First-principles data

crystal  case  theory  remark  result
amorphous InGaZnO4 with a low mass density of 4.75 g cm⁻³  Zn atom (bonded to 3 O and 1 H; to 4 O without the defect; 2.14 Å from the defect) at an O vacancy holding one H (charge +1; as H on metal; the missing O was bonded to 1 Ga and 3 Zn; nearest metals Ga at 1.7 Å, Zn at 2.0 Å, Zn at 2.3 Å, Zn at 2.6 Å and Ga at 3.8 Å)  LAK on r2SCAN geometries  such values missed their lab check; a learned potential made the glass  ⁶⁷Zn NQCC (C_Q) 43.8 MHz
(101) surface of α-cristobalite SiO2 with 4.9 F/nm²  etch step (*O)SiF3 + H(g) → *O• + SiHF3(g) (H• breaking the last Si-O back bond, from the Si side; once the site has reacted with 2 HF), in-plane supercell area: 1.63 nm2  transition-state theory on HSE06-D3(BJ)//r2SCAN+rVV10  this method missed its lab check on barriers; semilocal DFT tends to lower or remove radicals' barriers  log10 of the gas-surface reaction rate per open site in s⁻¹ at 1 Torr and 25 °C, gas phase as the initial state -37.5; log10 of the gas-surface reaction rate per open site in s⁻¹ at 1 Torr and 250 °C, gas phase as the initial state -19.3; log10 of the gas-surface reaction rate per open site in s⁻¹ at 1 Torr and 600 °C, gas phase as the initial state -9.7